{"compound": "asymmetric 43.2° grain boundary (5 -8 4)/(-10 -2 1) (Σ35) in bcc Mo", "method": "DFT (PBEsol)", "remark": "not checked against measurements", "GB energy [J m-2]": 1.98}
{"compound": "AlIr", "space_group": "No. 221", "system": "Cl interstitial (Cl_i), energetically preferred site, Cl with 2 Al and 2 Ir neighbors, HCl as the Cl source, H2 released", "method": "RPBE on rescaled r2SCAN geometries", "remark": "not checked against measurements; the real crystal is probably full of vacancies, unlike this ideal one; the small cell strains the interstitial, raising its energy", "solution energy E_sol excluding zero-point energy [eV]": 8.87, "E_sol incl. r2SCAN ZPE [eV]": 8.90}
{"compound": "amorphous 3:2:1 indium-gallium-zinc oxide", "system": "O atom (neighbours Ga at 1.87 Å (which has 3 O), Zn at 1.91 Å (4 O), Zn at 1.98 Å (4 O), In at 2.44 Å (6 O); 3.86 Å from the defect) at an O vacancy (charge +1; the missing O was bonded to 1 In and 2 Ga; nearest metals In at 2.1 Å, Ga at 2.2 Å, Ga at 2.4 Å, Ga at 3.2 Å and In at 3.8 Å)", "method": "r2SCAN meta-GGA", "remark": "not checked against measurements; a learned potential made the glass; this form is never the stable one in HSE06", "isotropic component of the ¹⁷O hyperfine tensor [MHz]": -38.7, "principal value of A(¹⁷O) with the smallest magnitude [MHz]": -29.5, "intermediate-magnitude principal value of the ¹⁷O hyperfine tensor [MHz]": -29.9, "largest-magnitude principal component of the oxygen-17 hyperfine interaction [MHz]": -56.8}
{"compound": "amorphous In-Zn-O with In:Zn = 2:1", "system": "O atom (bonded to 4 In; 3.24 Å from the defect) at an O vacancy holding one H (charge -1; as H on metal; the missing O was bonded to 3 In; nearest metals In at 2.0 Å, In at 2.0 Å, In at 2.2 Å, In at 3.3 Å and In at 3.8 Å)", "method": "r2SCAN meta-GGA", "remark": "not checked against measurements; a learned potential made the glass; the structure isn't a minimum in HSE06; it may ionize in a larger cell; metals trap two of the electrons, and in HSE06 such forms are almost never as stable as charge +1; includes a lasting rearrangement of the glass; without the cell's charged background, about 0.2 eV higher per unit of positive charge; with the core hole its sign may differ", "initial-state chemical shift of the O 1s binding energy from its mean in the defect-free film [eV]": 0.33, "defect-induced initial-state shift in the O 1s binding energy of the same atom [eV]": 0.21}
{"compound": "gas-phase DEA reaction AsI2 + e⁻ → AsI⁻ + I", "method": "PBE0-D3(BJ)//ωB97X-D3(BJ)", "remark": "not checked against measurements", "thermochemical onset at 0 K [eV]": 0.63}
{"compound": "amorphous In-Ga-O with In:Ga = 2:1", "system": "Ga atom (neighbours O at 1.89, 1.91, 2.02, 2.03, 2.10 and 2.23 Å; nearest metal Ga at 2.99 Å; 2.65 Å from the defect) at interstitial H (charge +1; as a hydroxyl; nearest metals Ga at 2.5 Å, Ga at 2.6 Å, Ga at 2.6 Å, In at 2.8 Å and In at 2.9 Å)", "method": "r2SCAN meta-GGA", "remark": "such values missed their lab check; a learned potential made the glass", "⁷¹Ga quadrupolar coupling constant C_Q [MHz]": -25.2, "electric field gradient asymmetry parameter": 0.77}
{"compound": "isolated system of one neutral yttrium atom and one neutral iridium atom", "system": "energetically lowest electronic state obtained", "method": "scalar-relativistic r2SCAN", "energy difference ΔE between the second-lowest and lowest electronic configurations found at a separation of 0.8 Å [eV]": 0.22, "energy difference ΔE between the second-lowest and lowest electronic configurations found at a separation of 0.9 Å [eV]": 0.77, "energy difference ΔE between the second-lowest and lowest electronic configurations found at a separation of 1 Å [eV]": 0.94, "energy difference ΔE between the second-lowest and lowest electronic configurations found at a separation of 1.1 Å [eV]": 0.94, "energy difference ΔE between the second-lowest and lowest electronic configurations found at a separation of 1.2 Å [eV]": 0.93, "energy difference ΔE between the second-lowest and lowest electronic configurations found at a separation of 1.3 Å [eV]": 0.97}
{"compound": "gas-phase dissociative ionization e⁻ + Ni(CNMe) → Ni + CNMe⁺ + 2 e⁻", "system": "CNMe: methyl isocyanide", "method": "ωB97M-V//ωB97X-D3(BJ)", "remark": "not checked against measurements; unsure, as CCSD(T) disagrees; the double hybrid and the other functionals disagree", "thermochemical onset at 0 K [eV]": 12.67}
{"compound": "amorphous In-Zn-O with In:Zn = 1:1", "system": "Zn atom (neighbours O at 2.04, 2.06, 2.17 and 2.21 Å; H at 1.65 Å; nearest metal Zn at 2.96 Å; 1.65 Å from the defect) at interstitial H (charge -1; as H on metal; nearest metals Zn at 1.7 Å, Zn at 1.8 Å, In at 2.8 Å, Zn at 2.9 Å and Zn at 3.1 Å)", "method": "HSE06 on r2SCAN geometries", "remark": "such values missed their lab check; a learned potential made the glass; usually not the lowest form at this charge", "⁶⁷Zn quadrupole coupling constant (C_Q) [MHz]": -14.7, "electric field gradient asymmetry parameter": 0.76}
{"compound": "perovskite CaTiO3 with 1 Sc for Ti and 1 F for O in 8 formula units", "system": "lowest arrangement found, stress-free, space group P1", "method": "r2SCAN+rVV10", "remark": "not checked against measurements", "effective number of nearest neighbors around Ti": 5.8, "largest Ti displacement magnitude u_max from ideal positions [Å]": 0.17, "average Sc bond length [Å]": 2.047, "shortest nearest-neighbour bond length at Sc sites [Å]": 2.014, "effective number of nearest neighbors around Sc": 6, "largest Sc displacement magnitude u_max from ideal positions [Å]": 0.05}
{"compound": "splitting of the Ge-H bond of the SiGe model compound GeH(SiH3)(OH)-H by the F⁻ anion in water", "system": "microsolvated by 3 extra waters, 1 mol/L etchant, associative route", "method": "DLPNO-CCSD(T)/CBS//B3LYP-D4 plus ωB97M-V/SMD solvation", "remark": "this method missed its lab check; the change with temperature is unreliable; rough, as its top isn't a saddle; ωB97M-V's barriers for Ge and SiGe are far above those from measured etch rates", "log10 of the Eyring rate constant per bond (s⁻¹) at 80 °C and 1 M etchant": -13.2}
{"compound": "interstitial C at the metastable form of the Σ5 (310)[001] symmetric tilt grain boundary in θ-CuAl2", "system": "one solute atom per 0.91 nm²", "method": "RPBE", "remark": "not checked against measurements; a lower structure may exist", "segregation energy for the energetically preferred site, interstitial solute in bulk CuAl2 as reference (negative = stable segregation) [eV]": -0.47}
{"compound": "gaseous HfCl2Br", "system": "name: bromodichlorohafnium", "method": "binary-encounter-Bethe (BEB) theory on Hartree-Fock orbitals with an ωB97M-V threshold", "remark": "not checked against measurements; Hartree-Fock's electronic state may differ from DFT's", "total ionization cross section at an incident electron energy of 8 eV [Å²]": 0.00395, "total ionization cross section at an incident electron energy of 10 eV [Å²]": 0.260, "total ionization cross section at an incident electron energy of 12 eV [Å²]": 0.502, "total ionization cross section at an incident electron energy of 15 eV [Å²]": 2.23, "total ionization cross section at an incident electron energy of 20 eV [Å²]": 5.92, "total ionization cross section at an incident electron energy of 30 eV [Å²]": 10.3}
{"compound": "polar o-phase (Pca21) HfO2 (110) film with 8 layers of metal ions and vacuum on both sides", "system": "bulk P along [001], HCl surface density of 1 per 36 Å² on each of the two faces", "method": "one-shot HSE06 on r2SCAN+rVV10 orbitals and geometries", "remark": "not checked against measurements; sensitive to the arrangement of H; the k-mesh can miss a band edge", "Eea relative to the bulk conduction-band edge (mean of both sides) [eV]": 2.58}
{"compound": "the gas-phase dissociative electron attachment e⁻ + GaH3(OH2) → GaH3⁻ + H2O", "method": "PBE0-D3(BJ)//ωB97X-D3(BJ)", "remark": "not checked against measurements", "thermochemical onset at 0 K [eV]": 0.10}
{"compound": "the reaction Al(CH3)2Br* → Al(CH3)2* + Br* on Al-terminated Al3Ti(110)", "method": "harmonic transition-state theory on rev-vdW-DF2", "remark": "this method missed its lab check on barriers; an adsorbate has partly split; only an estimate, as no saddle converged", "log10 of the forward rate coefficient in s⁻¹ at 200 °C": 13.0, "log10 of the forward rate coefficient in s⁻¹ at 300 °C": 13.1, "log10 of the forward rate coefficient in s⁻¹ at 400 °C": 13.1}
{"compound": "Si/Ti-terminated (131) surface of C54-type TiSi2 with an adsorbed CH3O layer (lattice constants a < b < c)", "system": "cell cross-section 1.11 nm^2", "method": "r2SCAN+rVV10//rev-vdW-DF2", "remark": "not checked against measurements; the surface itself rearranges", "mean formation energy per adsorbate at 8.1 per nm², referenced to CH4(g), H2O(g) and H2(g) [eV]": -0.05}
{"compound": "clean (10-10)-oriented GaN surface", "system": "reacted InMe3 (split into CH3In (on Ga and N), CH3 (on N) and CH3 (on Ga)), 1.01 nm⁻² coverage", "method": "r2SCAN on r2SCAN+rVV10 geometries", "remark": "other products may be lower", "adsorption-induced vacuum level shift ΔE_vac (relative to the surface without adsorbate) [eV]": -0.60}
{"compound": "amorphous 1:3:6 indium-gallium-zinc oxide", "system": "In atom (neighbours O at 2.12, 2.13, 2.18, 2.24, 2.25 and 2.33 Å; nearest metal Zn at 2.94 Å; 4.27 Å from the defect) at an O vacancy (charge +1; the missing O was bonded to 1 Ga and 3 Zn; nearest metals Ga at 1.7 Å, Zn at 2.1 Å, Zn at 2.4 Å, Zn at 2.7 Å and Zn at 3.3 Å)", "method": "LAK on r2SCAN geometries", "remark": "a learned potential made the glass; this form is never the stable one in HSE06", "spin-up minus spin-down s-electron count in the atomic PAW sphere [electrons]": 0.003, "p-orbital spin population in the atom's PAW sphere [electrons]": 0.002, "local d spin magnetization in the PAW sphere [electrons]": 0.001}
{"compound": "OH-terminated amorphous Al2O3 (7.2 OH nm⁻²)", "system": "reaction [C2H5O]* + HfCl4 → Cl* + [C2H5O]HfCl3 at a full inhibitor layer of ethanol (bound by EtOH + OH* → C2H5O* + H2O; 5.4 per nm²), less one molecule per cell,, lateral cell area 1.11 nm², under 10 Pa of gas", "method": "transition-state theory on rev-vdW-DF2//r2SCAN+rVV10", "remark": "not checked against measurements; from a constrained structure, not a true saddle; one patch of a glass that a learned potential made; the products lie above the transition state; the slab has a lower form; with estimated vibrations", "log₁₀ of the net reaction rate per surface site (s⁻¹) at 150 °C, side reactions ignored": 0.2, "log₁₀ of the net reaction rate per surface site (s⁻¹) at 250 °C, side reactions ignored": 1.2, "log₁₀ of the net reaction rate per surface site (s⁻¹) at 350 °C, side reactions ignored": 0.9}
{"compound": "SbHCl2⁺(g) dissociating from its rearranged geometry to SbHCl(g) and Cl⁺(g)", "method": "ωB97M-V//ωB97X-D3(BJ)", "remark": "not checked against measurements", "0 K dissociation energy [eV]": 7.19}
{"compound": "low-density amorphous structure of InGaZnO4 at 5.53 grams per cubic centimetre", "system": "nearest metal to an H on metal at an O vacancy holding one H (charge -1; with two electrons trapped on metals)", "method": "HSE06 ΔSCF on r2SCAN geometries", "remark": "not checked against measurements; a learned potential made the glass; without the cell's charged background, about 0.2 eV higher per unit of positive charge; some sites may ionize in a larger cell; some sites aren't minima in HSE06; some sites include a lasting rearrangement of the glass; most sites are probably less stable than at charge +1", "site-averaged Ga 2p CLS (14 Ga sites, site BE minus mean Ga BE in the defect-free film) [eV]": -0.04, "minimum Ga 2p core-level shift (CLS) across 14 Ga sites, referenced to the mean Ga binding energy in the defect-free film [eV]": -0.47, "shift in Ga 2p core-electron binding energy (ΔCEBE) from the Ga average of the film without defects, maximum of 14 gallium sites [eV]": 0.89}
{"compound": "amorphous In-Ga-Zn oxide (In:Ga:Zn = 2:2:1)", "system": "O atom (of a hydroxyl; neighbours Zn at 1.99 Å (which has 4 O), In at 2.16 Å (6 O), In at 2.51 Å (6 O); H at 0.971 Å; 0.97 Å from the defect) at interstitial H (charge +1; as a hydroxyl; nearest metals Zn at 2.3 Å, In at 2.5 Å, Zn at 2.6 Å, In at 2.6 Å and In at 2.8 Å)", "method": "r2SCAN meta-GGA", "remark": "such values missed their lab check; a learned potential made the glass", "electric quadrupole coupling constant C_Q of the O-17 nucleus [MHz]": -5.96, "electric field gradient asymmetry parameter": 0.46}
{"compound": "gas-phase dissociative electron attachment e⁻ + SnMe(OMe)2 → SnMe(OMe)⁻ + OCH3", "method": "r2SCAN-D4//ωB97X-D3(BJ)", "remark": "not checked against measurements", "thermochemical onset at 0 K [eV]": 1.04}